Calculated properties

r2SCAN gives a neutral Hg vacancy (site 2 of 2) in Cd2HgS3 (Cm) (36-atom cell, from the pure elements) an E_f of 3.21 eV.
r2SCAN predicts that Mg6W3O14N (#1) (far configuration) has a M_tot per cell of 2 μ_B and a maximum local spin moment of 0.669 μ_B.
v2-sregTM gives the (100) surface plane of Ag5Cu3 (#12) (13.5 Å thin film) a work function φ of 4.36 eV.
PET-OMAD-S (machine-learned potential) gives Mg2Al3GaGe2N8 (#8) a formation energy per atom of -0.86 eV per atom.
PET-OMAD-S (machine-learned potential) predicts that GaAlSbAs (#8) has a V/N of 25.6 Å³ per atom.
HSE06 predicts that BeAg2SnTe4 (#121) (remark: doubtful) has a calculated energy gap of 0.30 eV.
optB86b-vdW predicts that neutral antisite hafnium on the titanium sublattice (site 1 of 4) in HfTi9Ge6 (#149) (32 atoms per supercell, pure elements as reference) (remark: doubtful: it includes the strain energy of another functional's geometry) has an E_f of -0.11 eV.
HSE06 gives BaYLiSe3 (P21/m) a V/N of 27.7 Å³ per atom.
AM05 gives MnPdNi (P-6m2) a D(E) averaged from about 0.4 eV below to about 0.4 eV above EF of 1.043 states/eV per atom, a spin polarization near the Fermi level of -2.16 % and a maximum local spin moment of 3.575 μ_B.
PBEsol+DMFT gives TiPtAg (#10) a largest long-lived d-shell local moment in the paramagnetic state of 0.485 μ_B, a largest equal-time local magnetic moment of any d shell of 1.688 μ_B and a quasiparticle mass enhancement factor m*/mb of 1.367.
HSE06 predicts that A15 V3Au (Pm-3n) has a D(E) averaged from about 0.4 eV below to about 0.4 eV above EF of 0.820 states/eV per atom.
HSE06 predicts that the (001) surface plane of PtAu (#129) (8.1 Å thin film) (remark: doubtful: it includes the strain energy of another functional's geometry) has a surface energy per unit area of 1.02 J/m².